{"compound": "O-deficient site (V_O) with 2 F added, close to the a-HfO₂/a-Al₂O₃ interface", "system": "0.1 Å deep in a-Al₂O₃, measured from interface 1", "method": "DFT-r2SCAN", "remark": "one site in one model; the defect moves or rebonds away from this site; a lower structure may be missing; includes a wider rearrangement of the stack; its depth differs with its charge; not checked against measurements", "energy gained by binding 2 separate interstitial F atoms from 5.2 Å into a-HfO₂ (positive if bound), EF at the top of the a-HfO₂ valence band [eV]": 1.55, "interstitial-F binding energy (positive if bound) relative to 2 separate F_i 5.2 Å into amorphous HfO₂, Fermi energy at the a-HfO₂ gap center [eV]": 0.58}
{"compound": "wurtzite gallium nitride", "system": "(Sn_Ga–Hᵢ) defect complex, μ_tot(q = +1) = 1 μB, μ_tot(q = 0) = 0 μB, q = 0 in a metastable atomic configuration", "method": "DD-r2SCAN", "remark": "one charge is never the lowest (negative U); such barriers missed their lab check, and real ones can be far lower", "classical e⁻ capture barrier (CCD curve crossing, q_initial = +1) [eV]": 0.07, "Marcus barrier for electron capture in charge state +1 [eV]": 0.07, "classical activation energy for hole capture at charge 0, from the CC diagram [eV]": 1.01, "Marcus barrier for valence-band hole capture by the 0 charge state [eV]": 0.71}
{"compound": "a CuInP2S6-type monolayer of CuAlP2S6", "system": "lowest form kept from a search in a 1×2 cell, on the polar form's lattice, space group P21", "method": "r2SCAN+rVV10", "remark": "not checked against measurements; only roughly relaxed, and may have returned to the polar or another known form", "total energy referenced to the polar configuration [meV per 10-atom cell]": -84, "unsigned electrostatic potential step across it [V]": 0.00, "distance between the top and bottom atomic planes [Å]": 3.40}
{"compound": "amorphous multicomponent oxide with In, Ga and Zn cations in a mole ratio of 2:1:3", "system": "Ga atom (bonded to 4 O; 2.97 Å from the defect) at an O vacancy holding one H (charge +1; as H on metal; the missing O was bonded to 2 In and 1 Ga; nearest metals In at 2.1 Å, In at 2.3 Å, Ga at 2.7 Å, Zn at 3.0 Å and Ga at 3.2 Å)", "method": "DFT-r2SCAN", "remark": "not checked against measurements; a learned potential made the glass; includes a lasting rearrangement of the glass; without the cell's charged background, about 0.2 eV higher per unit of positive charge; with the core hole its sign may differ", "initial-state Ga 1s core-level binding energy shift relative to the Ga average in the defect-free film [eV]": 0.14, "Ga 1s binding energy shift in the initial-state approximation, relative to the same atom without the defect [eV]": 0.02}
{"compound": "Sn(CH₃)₃Cl + Al(CH₃)₃ → Sn(CH₃)₄ + Al(CH₃)₂Cl (gas-phase ligand exchange)", "method": "ωB97M-V//ωB97X-D3(BJ)", "Eckart tunnelling factor κ at 100 °C for the highest TS": 1, "Eckart tunnelling factor κ at 200 °C for the highest TS": 1, "Eckart tunnelling factor κ at 300 °C for the highest TS": 1, "Eckart tunnelling factor κ at 400 °C for the highest TS": 1}
{"compound": "clean β-Ga₂O₃ (010) surface", "system": "ordered monolayer of the thiol C6H6S (R-SH → RS* + H*, R = phenyl, H* on a surface anion)", "method": "optB88-vdW on rev-vdW-DF2 geometries", "remark": "not checked against measurements; the uncoated surface has a lower, rebuilt form; a small difference, which magnifies errors", "incremental reaction energy per added molecule (1.46 → 2.91 nm⁻², negative if exothermic) [eV]": -2.3, "incremental reaction energy per added molecule (2.91 → 4.37 nm⁻², negative if exothermic) [eV]": -1.8}
{"compound": "clean CoSi₂(111) surface with Si–Co–Si trilayer termination", "system": "surface Co atom (bonded to 7 Si, and to Cl of the adsorbate; 0.5 Å below the adsorbate-free surface's top heavy atom; one of 2 alike) beside reacted SnCl4 (split into Cl2Sn (on Co and Si) and 2 × Cl (on Co and Si)), adsorbed at an areal density of 0.91/nm²", "method": "r2SCAN ΔSCF on r2SCAN+rVV10 geometries", "remark": "its lab check passed, but had no case like this; its calibration, in a metal, may not carry over; other products may be lower", "Co 2p3/2 core-level binding energy (CLBE, Fermi-level reference, aligned to one measured peak) [eV]": 778.32}
{"compound": "F interstitial at the B20-CoSi(001)/Ti(0001) CSL interface", "system": "site: most stable interstitial, area per solute: 1.15 nm², matched surface cells: 6:15, rotation: 0°, Ti strain: 3.4% and -0.5%", "method": "DFT-r2SCAN", "remark": "not checked against measurements; an idealized interface, with no sites tried inside the Ti; the partner has distorted; r2SCAN probably overstates its magnetism; a lower, rearranged form isn't counted; may not be fully relaxed; the host has moments that may be an artifact; the interface was relaxed in a higher electronic state", "energy of the segregated solute minus that of the solute at an interstitial site in bulk CoSi [eV]": -6.35}